Simulation summary

compound & space group & method & result \\
\hline
Ca$_{4}$Ga$_{6}$O$_{13}$ & I$\bar{4}$3m, no. 217 & MACE-MPA-0 (machine-learned potential) & polycrystalline shear modulus in the Voigt-Reuss-Hill approximation 25.47 GPa; E$_{VRH}$ 69.16 GPa; stiffness matrix element C11 110.5 GPa; stiffness matrix element C12 66.28 GPa; stiffness matrix element C44 27.99 GPa; ν$_{VRH}$ 0.358 \\
Al$_{2}$Ga$_{2}$P$_{2}$NSb & Pmm2, no. 25 & PET-OMAD-S (machine-learned potential) & polycrystalline shear modulus in the Voigt-Reuss-Hill approximation 44.78 GPa; E$_{VRH}$ 114.2 GPa; ν$_{VRH}$ 0.275; longitudinal wave speed c$_{L}$ in a polycrystal 5.783 km/s; transverse acoustic velocity v$_{T}$ in polycrystalline form 3.221 km/s; Debye temperature (elastic) 401.5 K \\
BaGeF$_{4}$ & Amm2, no. 38 & PET-MAD-S 1.6 (machine-learned potential) & polycrystalline shear modulus in the Voigt-Reuss-Hill approximation 14.44 GPa; E$_{VRH}$ 39.21 GPa; ν$_{VRH}$ 0.358; longitudinal wave speed c$_{L}$ in a polycrystal 3.869 km/s; transverse acoustic velocity v$_{T}$ in polycrystalline form 1.820 km/s; Debye temperature (elastic) 232.0 K \\
LiCdP & R-3m & DFT (PBEsol) & polycrystalline shear modulus in the Voigt-Reuss-Hill approximation 34.12 GPa; E$_{VRH}$ 84.48 GPa; stiffness matrix element C11 113.3 GPa; stiffness matrix element C12 32.59 GPa; stiffness matrix element C13 26.87 GPa \\
rocksalt indium nitride & Fm$\bar{3}$m, no. 225 & DFT (r2SCAN) & polycrystalline shear modulus in the Voigt-Reuss-Hill approximation 109.4 GPa; E$_{VRH}$ 274.4 GPa; stiffness matrix element C11 293.5 GPa; stiffness matrix element C12 132.2 GPa; stiffness matrix element C44 134.2 GPa; largest normal-mode wavenumber at the simulation cell's Brillouin-zone center 501.6 cm^-1 \\
Cd$_{2}$Zn$_{5}$S$_{5}$Te$_{2}$ & R3m, no. 160 & Stillinger-Weber (force field) & polycrystalline shear modulus in the Voigt-Reuss-Hill approximation 37.57 GPa; E$_{VRH}$ 98.98 GPa; stiffness matrix element C11 161.4 GPa; stiffness matrix element C12 73.63 GPa; stiffness matrix element C13 55.90 GPa; stiffness matrix element C33 128.6 GPa \\
InGa$_{2}$AlSb$_{2}$As$_{2}$ & Amm2, no. 38 & PET-MAD-S 1.6 (machine-learned potential) & polycrystalline shear modulus in the Voigt-Reuss-Hill approximation 29.97 GPa; E$_{VRH}$ 75.86 GPa; largest normal-mode wavenumber at the simulation cell's Brillouin-zone center 328.2 cm^-1; alloy formation enthalpy from the Amm2 parent compounds InGa$_{2}$AlSb$_{4}$ and InGa$_{2}$AlAs$_{4}$ 28.21 meV per atom; ν$_{VRH}$ 0.266; Vickers hardness (empirical model) 4.526 GPa \\
NbW$_{3}$Mo$_{6}$ & Amm2, no. 38 & PET-OMat-S (machine-learned potential) & polycrystalline shear modulus in the Voigt-Reuss-Hill approximation 118.2 GPa; E$_{VRH}$ 307.3 GPa; largest normal-mode wavenumber at the simulation cell's Brillouin-zone center 258.6 cm^-1; alloy formation enthalpy from the I4/mmm parent compounds W$_{2}$Mo$_{3}$ and Nb$_{2}$Mo$_{3}$ -12.84 meV per atom; ν$_{VRH}$ 0.300; longitudinal wave speed c$_{L}$ in a polycrystal 5.739 km/s \\